When gaseous ZnMe(OPh)⁻ (doublet, anion of: methyl(phenoxo)zinc) is calculated with ωB97X-D3(BJ), the Zn-C distance (center to ligand) is 2.035 Å, the Zn-O distance is 1.980 Å and the C-Zn-O angle is 119 degrees.

We ran ωB97X-D3(BJ) on gaseous ZnMe(NC4H8)⁺ (doublet, cation of: methyl(pyrrolidino)zinc) and found that its Zn-C distance (center to ligand) is 1.912 Å, its Zn-N distance is 1.940 Å and its C-Zn-N angle is 180 degrees.

When gaseous ZnMeI is calculated with PBE0-D3(BJ), the Zn-C distance (centre to ligand) is 1.920 Å, the Zn-I distance (centre to ligand) is 2.415 Å, the intrinsic atomic orbital charge on the central Zn is 1.16 e and the Bader charge on the central Zn is 0.80 e.

We ran ωB97X-D3(BJ) on gaseous ZnPh⁻ (singlet, anion of: phenylzinc) and found that its Zn-C distance (center to ligand) is 2.193 Å.

We ran ωB97X-D3(BJ) on gaseous ZnMe2(NMe3) (name: dimethyl(trimethylamine)zinc) and found that its Zn-C distance (center to ligand) is 1.974 Å, its Zn-N distance is 2.306 Å, its C-Zn-C angle is 157 degrees and its C-Zn-N angle is 102 degrees.

We ran PBE0-D3(BJ) on gaseous ZnMe(NSi2H6) (NSi2H6: disilylamido) and found that its Zn-C distance (centre to ligand) is 1.907 Å, its Zn-N distance (centre to ligand) is 1.832 Å, its intrinsic atomic orbital charge on the central Zn is 1.26 e and its Bader charge on the central Zn is 0.94 e.

When the saddle point for the gas-phase SiH(CH3)3 + Zn(C2H5)2 → SiH(CH2CH3)(CH3)2 + Zn(C2H5)(CH3) ligand-exchange reaction (singlet reaction channel) is calculated with ωB97X-D3(BJ), the Zn-C distance (forming bond) is 2.24 Å and the Zn-C Mayer bond order (forming bond) is 0.41.

When gaseous ZnMe(GeH3) is calculated with PBE0-D3(BJ), the Zn-C distance (centre to ligand) is 1.935 Å, the Zn-Ge distance (centre to ligand) is 2.377 Å, the intrinsic atomic orbital charge on the central Zn is 1.08 e and the Bader charge on the central Zn is 0.61 e.

We ran ωB97X-D3(BJ) on gaseous ZnEt(NH2) (name: amido(ethyl)zinc) and found that its Zn-C distance (center to ligand) is 1.938 Å, its Zn-N distance is 1.820 Å and its C-Zn-N angle is 177 degrees.

We ran ωB97X-D3(BJ) on gaseous ZnEt(NH2)⁺ (doublet, cation of: amido(ethyl)zinc) and found that its Zn-C distance (center to ligand) is 1.928 Å, its Zn-N distance is 2.006 Å and its C-Zn-N angle is 180 degrees.

We ran ωB97X-D3(BJ) on gaseous ZnMe(GeH3)⁺ (doublet, cation of: (germyl)(methyl)zinc) and found that its Zn-C distance is 2.015 Å, its Zn-Ge distance is 2.566 Å and its C-Zn-Ge angle is 180 degrees.

We ran ωB97X-D3(BJ) on gaseous ZnMe2(NHMe2) (name: (dimethylamine)dimethylzinc) and found that its Zn-C distance (center to ligand) is 1.972 Å, its Zn-N distance is 2.292 Å, its C-Zn-C angle is 160 degrees, its smallest C-Zn-N angle is 99 degrees and its largest C-Zn-N angle is 101 degrees.

We ran ωB97X-D3(BJ) on the prereaction complex for gas-phase formation of Zn(NH2NH)(C2H5) and C2H6 from Zn(C2H5)2 and N2H4 by protonolysis (spin singlet) and found that its Zn-C distance (bond that the reaction breaks) is 1.99 Å, its Zn-C Mayer bond order (bond that the reaction breaks) is 0.93, its H-N distance (bond that the reaction breaks) is 1.01 Å, its H-N Mayer bond order (bond that the reaction breaks) is 0.98, its Zn-N distance (bond that the reaction forms) is 2.32 Å and its Zn-N Mayer bond order (bond that the reaction forms) is 0.24.

We ran PBE0-D3(BJ) on gaseous Zn(C2H5)I and found that its Zn-C distance (centre to ligand) is 1.935 Å, its Zn-I distance (centre to ligand) is 2.42 Å, its intrinsic atomic orbital charge on the central Zn is 1.13 e and its Bader charge on the central Zn is 0.78 e.

We ran PBE0-D3(BJ) on gaseous ZnMe(Me-amd) (Me-amd: N,N'-dimethylacetamidinato) and found that its Zn-C distance (centre to ligand) is 1.934 Å, its shortest Zn-N distance (centre to ligand) is 2.023 Å, its longest Zn-N distance (centre to ligand) is 2.033 Å, its intrinsic atomic orbital charge on the central Zn is 1.29 e and its Bader charge on the central Zn is 1.00 e.

When gaseous ZnMe(OSiH3)⁻ (doublet, anion of: methyl(siloxo)zinc) is calculated with ωB97X-D3(BJ), the Zn-C distance is 2.033 Å, the Zn-O distance is 1.933 Å and the C-Zn-O angle is 119 degrees.

We ran ωB97X-D3(BJ) on an intermediate species in the vapor-phase ligand exchange of Zn(C2H5)2 with Al(CH3)3 producing Zn(C2H5)(CH3) and Al(C2H5)(CH3)2 (S = 0, old bonds retained and new bonds formed, not on the reaction path) and found that its Zn-C distance (bond that the reaction breaks) is 2.19 Å, its Zn-C Mayer bond order (bond that the reaction breaks) is 0.47, its Al-C distance (bond that the reaction breaks) is 2.17 Å, its Al-C Mayer bond order (bond that the reaction breaks) is 0.51, its Zn-C distance (bond that the reaction forms) is 2.12 Å and its Zn-C Mayer bond order (bond that the reaction forms) is 0.61.

We ran ωB97X-D3(BJ) on gaseous ZnEt(nPr) (name: ethyl(propyl)zinc) and found that its Zn-C distance (center to ligand) is 1.957 Å and its C-Zn-C angle is 178 degrees.

When gaseous ZnEt2(thf) (name: diethyl(tetrahydrofuran)zinc) is calculated with ωB97X-D3(BJ), the Zn-C distance (center to ligand) is 1.972 Å, the Zn-O distance is 2.338 Å, the C-Zn-C angle is 164 degrees, the smallest C-Zn-O angle is 97 degrees and the largest C-Zn-O angle is 99 degrees.

When the product complex of the vapor-phase ligand redistribution In(CH3)3 + Zn(C2H5)2 → In(C2H5)(CH3)2 + Zn(C2H5)(CH3) (spin singlet) is calculated with ωB97X-D3(BJ), the Zn-C distance (bond that the reaction forms) is 1.98 Å and the Zn-C Mayer bond order (bond that the reaction forms) is 0.99.

We ran ωB97X-D3(BJ) on the transition state of the gas-phase ligand exchange Pt(MeCp)(CH3)3 + Zn(C2H5)2 → Pt(C2H5)(MeCp)(CH3)2 + Zn(C2H5)(CH3) (singlet path) and found that its Zn-C distance (forming bond) is 2.61 Å and its Zn-C Mayer bond order (forming bond) is 0.16.

When gaseous ZnMe(OSiH3) is calculated with PBE0-D3(BJ), the Zn-C distance (centre to ligand) is 1.900 Å, the Zn-O distance (centre to ligand) is 1.759 Å, the intrinsic atomic orbital charge on the central Zn is 1.29 e and the Bader charge on the central Zn is 1.01 e.

When gaseous ZnEt2 is calculated with PBE0-D3(BJ), the Zn-C distance (centre to ligand) is 1.941 Å, the intrinsic atomic orbital charge on the central Zn is 1.14 e and the Bader charge on the central Zn is 0.80 e.

When the gas-phase ligand exchange Zn(CH3)2 + Zn(C2H5)2 → Zn(C2H5)(CH3) + Zn(C2H5)(CH3) is calculated with ωB97X-D3(BJ), the Zn-C distance (shorter new bond in the product) is 1.94 Å, the Zn-C Mayer bond order (shorter new bond in the product) is 1.01, the Zn-C distance (longer new bond in the product) is 1.95 Å, the Zn-C Mayer bond order (longer new bond in the product) is 0.97 and the Hirshfeld charge on the Zn in the product is 0.48 e.

When gaseous Zn(CH2tBu)Cl⁺ (doublet, cation of: chloro(neopentyl)zinc) is calculated with ωB97X-D3(BJ), the Zn-C distance (center to ligand) is 2.119 Å, the Zn-Cl distance is 2.065 Å and the C-Zn-Cl angle is 171 degrees.

We ran ωB97X-D3(BJ) on gaseous Zn(CF3) (name: (trifluoromethyl)zinc) and found that its Zn-C distance is 2.089 Å.

When gaseous ZnEt2(OH2) (name: aquadiethylzinc) is calculated with ωB97X-D3(BJ), the Zn-C distance (center to ligand) is 1.973 Å, the Zn-O distance is 2.371 Å, the C-Zn-C angle is 165 degrees, the smallest C-Zn-O angle is 97 degrees and the largest C-Zn-O angle is 98 degrees.

We ran ωB97X-D3(BJ) on gaseous ZnMeF (name: fluoro(methyl)zinc) and found that its Zn-C distance is 1.916 Å, its Zn-F distance is 1.759 Å and its C-Zn-F angle is 180 degrees.

When the gas-phase ligand exchange Zn(C2H5)2 + Si2H6 → ZnH(C2H5) + CH3CH2SiH2SiH3 is calculated with ωB97X-D3(BJ), the Zn-C distance (reacting bond in the first reactant) is 1.96 Å, the Zn-C Mayer bond order (reacting bond in the first reactant) is 0.97, the Hirshfeld charge on the Zn in the first reactant is 0.48 e, the Si-H distance (reacting bond in the second reactant) is 1.49 Å, the Si-H Mayer bond order (reacting bond in the second reactant) is 0.95 and the Hirshfeld charge on the Si at the reaction site in the second reactant is 0.2 e.

We ran ωB97X-D3(BJ) on gaseous ZnMe2(SMe2) (name: (dimethyl sulfide)dimethylzinc) and found that its Zn-C distance (center to ligand) is 1.966 Å, its Zn-S distance is 2.682 Å, its C-Zn-C angle is 163 degrees and its C-Zn-S angle is 99 degrees.

When gaseous ZnMe(NEt2)⁻ (doublet, anion of: (diethylamido)(methyl)zinc) is calculated with ωB97X-D3(BJ) (remark: the ion is at best metastable), the Zn-C distance (center to ligand) is 2.036 Å, the Zn-N distance is 1.949 Å and the C-Zn-N angle is 119 degrees.

We ran ωB97X-D3(BJ) on gaseous ZnMe(NCO)⁺ (doublet, cation of: (isocyanato)(methyl)zinc) and found that its Zn-C distance (center to ligand) is 1.913 Å, its Zn-N distance is 1.979 Å and its C-Zn-N angle is 180 degrees.